Cu₃Au₃Nb₂Se₈ (P4̄3m)
functional: hybrid DFT (HSE06)
theoretical least direct gap: 1.96 eV